Computed values

| formula | space group | case | theory | remark | result |
|---|---|---|---|---|---|
| wurtzite GaN | P63mc | Li on Ga's site next to Mg on Ga's site, net spin 2 μB at charge +1 and 1 μB at charge 0 | DD-r²SCAN | the same atoms are lower as another defect; from an extrapolated curve; such values missed their lab check | relaxation energy in charge state +1, from the equilibrium geometry of charge state 0 0.93 eV; Huang–Rhys factor S for relaxation in charge state +1 from the geometry of charge state 0 22 |
| short-circuited capacitor of tetragonal P4mm PbZr0.5Ti0.5O3(001) with O-terminated RuO2(101) electrodes | - | 11 cation planes thick, ending in (Zr,Ti)O2, ordered alloy, rutile RuO2 strained to fit the film, abrupt single-domain model | RPBE on r²SCAN+rVV10 geometries | not checked against measurements; the electrode is strained by up to 5.5%; an electrode reconstructed; sensitive to spin | out-of-plane electric field in the film (negative when opposite to the polarization) -5.2 MV/cm |